Calculated properties

1. MgCu2SnTe4 (I-42m): r2SCAN (remark: doubtful) conduction-band effective mass 0.08 m_e
2. Cu3YAl2O6 (C2/m): mBJ conduction-band effective mass 0.75 m_e
3. CaInAlCl4F2 (C2): r2SCAN (remark: doubtful) conduction-band effective mass 1.45 m_e
4. InAl4PSb4 (R3m): HISS conduction-band effective mass 0.17 m_e
5. AgAlSiSe4 (I-4): TASK (remark: doubtful) conduction-band effective mass 1.18 m_e
6. Na2AlGaSe4 (I-42m): r2SCAN+SOC (remark: doubtful) conduction-band effective mass 0.44 m_e
7. Ga2SeS4 (C2/m): r2SCAN+D3(BJ) conduction-band effective mass 0.35 m_e
8. MgPb4SSe4 (R3m): r2SCAN conduction-band effective mass 0.76 m_e